We ran r2SCAN on HSE06 geometries on a C–Sn defect pair (C<sub>O</sub>–Sn<sub>Hf</sub>) in monoclinic hafnium dioxide (charge +1, spin 1/2, on the O site with 3 Hf at a mean 2.08 Å, about C1 symmetry, nucleus: O with 4 Hf at 2.11 to 2.25 Å, 2.7 Å from the atom with the most spin) (remark: this charge is never the stable one; in a test radical the isotropic part was over 25% off the all-electron value) and found that its a<sub>iso</sub>(¹⁷O) is -10.9 MHz and its A<sub>dip</sub>(¹⁷O) (A∥ = A<sub>iso</sub> + 2A_dip) is -3.20 MHz.
When the hydrogen adatom on the (10-15) face of ruthenium with a pre-existing adlayer of 2.4 2,4-pentanedionate ligands per nm² (1.69 nm² cell, acac: acetylacetonate) is calculated with RPBE//rev-vdW-DF2 (remark: the same calculation in rev-vdW-DF2 missed its lab check on clean surfaces; the clean surface's cell may differ in width), the adsorption energy difference from the bare surface (positive if weaker) is 0.11 eV.
When interstitial hydrogen near the interfaces of a HfO<sub>2</sub>/SiO<sub>2</sub> bilayer dielectric on Si(110) (1.8 Å into the amorphous SiO2 from interface 1, the upper (110) face of Si against SiO2, bonded to 1 O at charge +1, bonded to 1 Hf + 1 Si at charge -1) is calculated with DFT-HSE06 (remark: one site in one model; one charge is only metastable; the H stays a proton, with its electrons on the stack's own atoms; this method missed its lab check), the (+1/0) charge transition level above the Si VBM is 1.32 eV, the E<sub>C</sub> − E<sub>t</sub> (+1/0, Si) is -0.19 eV, the defect level (+1/0) above E<sub>V</sub> of a-SiO<sub>2</sub> is 4.92 eV, the depth of the (+1/0) defect level below the conduction band edge of amorphous SiO<sub>2</sub> is 2.55 eV, the defect level (+1/0) above E<sub>V</sub> of a-HfO<sub>2</sub> is 4.17 eV and the depth of the (+1/0) defect level below the conduction band edge of amorphous HfO<sub>2</sub> is 1.38 eV.
When gaseous Nb(PH2)F4 is calculated with ωB97X-D3(BJ), the permanent dipole moment is 0.98 D.